Calculated properties

A neutral interstitial oxygen atom (O$_{i}$) in ordered CdS$_{0.5}$Se$_{0.5}$ [#160] (48-atom supercell, referenced to the pure elements) was studied in r²SCAN, where its E$_{form}$ equals 0.03 eV.

Ga substituting for Pt in LaPtCu4 [F-43m] (1 in 4) was studied in HSE06, where its DOS near E$_{F}$ (about ±0.4 eV) equals 0.350 states/eV per atom.

Within WC, the (010) surface of GaNbO4 [Pnc2] (9.3 Å film) is found to have a valence band maximum below the vacuum level of 8.50 eV.

BaPdAsO$_{5}$ [#15] was studied in r²SCAN, where its calculated largest E$_{g}$ near the Fermi energy equals 1.320 eV and its calculated energy gap between occupied and unoccupied states equals 0.000 eV.

A neutral vacant arsenic site (Va$_{As}$) (next to 4 Al) in GaAl$_{3}$As$_{2}$P$_{2}$ [#6] (calculated in a cell of 32 atoms) was studied in WC, where its calculated largest E$_{g}$ near the Fermi energy equals 0.526 eV and its calculated energy gap between occupied and unoccupied states equals 0.000 eV.

Within HSE06, SrLaCu$_{2}$As$_{2}$ [#164] is found to have a DOS near E$_{F}$ (about ±0.4 eV) of 0.278 states/eV per atom.

Within SevenNet-0 (machine-learned potential), a (110)-oriented surface of HfRhNiSn [#216] (9.0 Å thick) is found to have a surface energy of 0.89 J m-2.

W$_{3}$Mo$_{3}$Ru$_{7}$ [#160] was studied in r²SCAN, where its lattice constant a equals 5.041 angstrom and its lattice parameter c equals 26.31 angstrom.